Simulation summary

monoclinic P21/c Hf₀.₅Zr₀.₅O₂ with 6.25% cation-site Ba doping and 3.12% of O sites vacant for charge compensation, relaxed lattice parameters and positions (zero stress), one Hf₁₅Zr₁₅Ba₂O₆₂ SQS, no configurational averaging; HSE06 on r2SCAN+rVV10 geometries (remark: not checked against measurements); energy of the highest filled state with respect to the polar Pca2_1 phase's, with the anions as the alignment reference: -0.02 eV; conduction band minimum relative to that of the polar Pca21 phase (aligned at the anions): 0.09 eV
amorphous SiO₂ with one OH group per six Si atoms (Si₃₆O₇₅H₆ model), one NH3 molecule, single-cell bottleneck in a ring containing 10 silicon and 10 oxygen atoms, center-to-nearest-atom distance 2.21 Å in the pristine glass, closest approach 2.02 Å between H and O, evaluated at the transition state; r2SCAN+rVV10 (remark: the glass is a bond-switching model; a lower path may be missing); sum of the net Bader charges of the molecule's atoms: 0.02 e; largest bond distance within the molecule: 1.019 Å; maximum displacement d_max of any glass atom: 1.28 Å; E_strain (glass): 0.52 eV; residual deformation energy of the host after guest removal: 0.04 eV
amorphous Al₂O₃ surface bearing 7.2 OH groups per nm², reaction [C5H7O2]* + Mo(NtBu)2(NMe2)2 → NMe2* + [C5H7O2]Mo(NtBu)2(NMe2)* (Mo(NtBu)2(NMe2)2 = bis(tert-butylimido)bis(dimethylamido)molybdenum) at a full inhibitor layer of acetylacetone (enol) (bound by Hacac + OH* → C5H7O2* + H2O; 3.6 per nm²), less one molecule per cell,, lateral cell area: 1.11 nm²; ωB97M-V//r2SCAN+rVV10 (remark: not checked against measurements; a lower path may exist; crowded by its periodic images; one patch of a glass that a learned potential made; the slab has a lower form); ΔE‡ (from the adsorbed state): 2.57 eV
2-atom Nb nucleus on H-terminated Si(111) (1 H per top Si), most stable structure found, including reactions with the surface; DFT-PBEsol (remark: the same calculation in r2SCAN+rVV10 missed its lab check; it reacts with the surface, and a lower structure may well be missing; the program warned about an electronic state); Eb/n relative to isolated gas-phase atoms (positive = bound): 5.41 eV